DFT results

Al2MnMg2 (No. 139)
functional: r²SCAN
computed band gap: 0.00 eV

Cu3RuMnAs (No. 26)
functional: r²SCAN
volume: 13.2 Å³/atom

(1 0 -1)-oriented LaRb3F6 surface (No. 14)
functional: r²SCAN
surface energy per unit area: 0.30 J m-2

TaNbO4F2 (P1)
functional: r²SCAN
formation energy from the elements: -3.15 eV per atom

Ca3RhBi3 (Cmcm)
functional: r²SCAN
volume: 30.5 Å³/atom

Al2As3F15 (P31m)
functional: r²SCAN
net spin moment: 0.00 μB/atom

Ga2PtCoO6 (No. 73)
functional: r²SCAN+U
density: 7.79 g cm⁻³
E_hull (compound itself excluded from the hull): 26 meV atom⁻¹

Co2Sb2O5 (No. 14)
functional: r²SCAN+U+rVV10
volume: 14.9 Å³/atom

MgOs2O6 (C2/m)
functional: r²SCAN
volume: 10.6 Å³/atom

(10-11)-oriented AlMn2NbC2 surface (No. 194)
functional: r²SCAN
surface energy per unit area: 1.69 J m-2

SnZnSe2 (No. 62)
functional: r²SCAN+rVV10
computed band gap: 1.63 eV

MnNiAc2O6 (No. 148)
functional: r²SCAN+U
formation energy from the elements: -2.84 eV per atom

(0 1 1)-oriented GaFe6Ti5 surface (No. 65), non-spin-polarized
functional: r²SCAN
work function φ: 3.74 eV

HfMn3Co8Si4 (Pm-3m)
functional: r²SCAN
net spin moment: 1.06 μB/atom

TlFeO(CO3) (P-62m)
functional: r²SCAN+U
formation energy from the elements: -1.38 eV per atom

Mo3C2P (No. 187)
functional: r²SCAN
volume: 11.6 Å³/atom

A15 PtTi3
functional: r²SCAN
relative excess of the density of states just below the Fermi level over that just above: -8 %
electronic density of states N(E) just above or just below EF, whichever is smaller: 0.73 per eV per atom

ZrAu2OSe4 (No. 6)
functional: r²SCAN+rVV10
density: 6.85 g cm⁻³
E_hull (compound itself excluded from the hull): 156 meV atom⁻¹
cohesive energy: 4.32 eV per atom

SnMgAg2Te4 (No. 121)
functional: r²SCAN+rVV10
net spin moment: 0.00 μB/atom

SnMoO4 (Pmn21)
functional: r²SCAN+U
remark: the magnetic order is undecided
maximum atomic magnetic moment μ_max: 1.17 μ_B
magnetization: 0.33 T
lowest energy among non-FM spin configurations, referenced to FM: 0.0 meV per magnetic atom

MnZrScB6 (No. 55)
functional: r²SCAN
modulus of elasticity in shear: 222 GPa
Young's modulus: 508 GPa

Ti3B (No. 62)
functional: r²SCAN
net spin moment: 0.00 μB/atom

BiOS (No. 11)
functional: r²SCAN+rVV10
net spin moment: 0.00 μB/atom

orthorhombic InLaO3
functional: HSE
computed minimum direct band gap: 4.31 eV

Cu5Si3 (No. 11)
functional: r²SCAN
volume: 13.3 Å³/atom

Tl2BeSnTe4 (I-42m), (110) surface, another cut
functional: r²SCAN+rVV10
remark: may be polar
surface energy per unit area: 0.55 J m-2

Ni2Fe (No. 65), double counting: fixed, bands: r2scan, kelvin: 600
functional: r²SCAN+DMFT at 600 K with a fixed double counting, paramagnetic
gap in the paramagnetic DMFT spectral function: 0.0 eV
maximum single-axis long-lived local moment of the paramagnetic phase from DMFT: 2.31 μ_B
max. local √⟨m_z²⟩ (DMFT): 2.63 μ_B

Ni2FeO3 (C2/c)
functional: r²SCAN+U
formation energy from the elements: -1.26 eV per atom

Ta2FeTe6 (No. 12)
functional: r²SCAN+rVV10
volume: 25.9 Å³/atom

(1 1 4)-oriented chalcopyrite SnZnN2 surface
functional: GGA-PBEsol
surface energy per unit area: 1.79 J m-2

MnLaSrBaSiHF4 (No. 160)
functional: r²SCAN
computed band gap: 0.80 eV

MnTa (No. 221)
functional: GGA-PBEsol
B0: 260 GPa